Computed values

[LDA on r²SCAN+rVV10 geometries] unsupported (010) nanosheet comprising 6 cationic layers of orthorhombic Pca21-HfO2, polar axis c, with 2 × (O replaced by NH) on each face per 26 Å² cell (remark: not checked against measurements; sensitive to the arrangement of H): magnitude of the difference between its faces' vacuum levels = 0.01 eV
[HSE06 on r²SCAN+rVV10 geometries] slab model of the tetragonal ZrO2 (001) surface (P42/nmc, free-standing, 6 cation layers), indexed on a 3.6 × 3.6 × 5.2 Å cell, with 1 HCl taken up on each face per 26 Å² cell (remark: not checked against measurements; the film left that phase as it relaxed, and what it became depends on the search; sensitive to the arrangement of H): magnitude of the difference between its faces' vacuum levels = 0.00 eV
[r²SCAN+rVV10] slab model of the tetragonal Hf0.5Zr0.5O2 (110) surface (P42/nmc, free-standing, 6 cation layers), indexed on a 3.6 × 3.6 × 5.2 Å cell, Hf and Zr in alternate planes, with 1 H2O taken up on each face per 26 Å² cell (remark: not checked against measurements; it may have no barrier to the lower form; sensitive to the arrangement of H; only metastable): magnitude of the difference between its faces' vacuum levels = 0.02 eV, change in ionisation energy from the bare film (from the bulk band edge, mean of both faces) = -0.98 eV